| compound | symmetry | functional | remark | magnetic moment [μB/atom] |
|---|---|---|---|---|
| Fe2Mn2Cu2PbS7 | C2, monoclinic | r²SCAN | - | 0.0 |
| FeNiSi2 | P1 | r²SCAN | the magnetic order is undecided | 0.0 |
| ZrAg4S4 | P-43m, cubic | HSEsol | - | 0.0 |
| RhSiP | Pmn21, orthorhombic | r²SCAN | - | 0.0 |
| Ba2Bi3 | Immm | GGA-PBE | - | 0.0 |
| Cu2BiLiF8 | I422, tetragonal | r²SCAN | - | 0.0 |
| GaPtNp | P213, cubic | r²SCAN | the magnetic order is undecided | 0.0 |
| PbPdLa | P-62m, hexagonal | r²SCAN | - | 0.0 |
| FeKTeO6 | P312, trigonal | r2SCAN+rVV10 | - | 0.0 |
| PtHgCs2F6 | I4/mmm, tetragonal | r2SCAN+rVV10 | - | 0.0 |
| SnBeYb | P63mc, hexagonal | r²SCAN | - | 0.0 |
| CuHf2Br | P4/nmm, tetragonal | GGA-PBE | - | 0.0 |
| Pt2TcSc3Sb3 | Imm2, orthorhombic | r2SCAN+rVV10 | - | 0.2 |
| Cr2MnCuO6 | P1, triclinic | r²SCAN | - | 0.8 |
| V2BiNaO6 | P4mm, tetragonal | r²SCAN | - | 0.2 |
| Sm3InN | Pm-3m | r²SCAN | 4f moments left out | 0.0 |